Calculated properties

We ran PET-OMat-S (machine-learned potential) on tetragonal AlNiHf4 (101) [No. 124] (thickness t = 8.1 Å) and found that its surface energy is 1.72 J/m².
We ran DFT (LDA) on the point defect V_Si× (site 4 of 4) in orthorhombic SnSi7Ge8 [No. 38] (supercell size: 32 atoms) and found that its calculated gap between filled and empty levels is 0.000 eV.
We ran PET-OMAD-S (machine-learned potential) on monoclinic Hg4SiGe3S4 [No. 8] and found that its bulk modulus is 25 GPa.
We ran DFT (r2SCAN) on Cu substituting for Mn (8-fold site) in Mn3Al4 [I4/mmm] (1 in 15) (remark: doubtful: the cells may be in different spin or electronic states, so their differences needn't come from the stated change) and found that its substitution energy is 1.31 eV.